Task: estimate the r²SCAN result for Hf2PdPt3 (space group P4mm).
Answer: nearest neighbours (Hf–Pt) 2.77 Å, nearest neighbours (Pd–Pt) 2.78 Å and nearest neighbours (Pt–Pt) 2.80 Å

Q: What does r2SCAN+U+rVV10 give for Co5MgMnO12 (space group P1)?
A: The nearest neighbours (Co–O) is 1.83 Å, the nearest neighbours (Mn–O) is 1.86 Å and the nearest neighbours (Mg–O) is 2.09 Å.

Task: estimate the r²SCAN result for BaCa5 (space group P4/mmm).
Answer: nearest neighbours (Ca–Ca) 3.91 Å and nearest neighbours (Ba–Ba) 4.02 Å

Q: What does r²SCAN give for As4Ca3Ir2 (space group C2/m)?
A: The nearest neighbours (Ir–As) is 2.43 Å and the nearest neighbours (Ca–As) is 2.93 Å.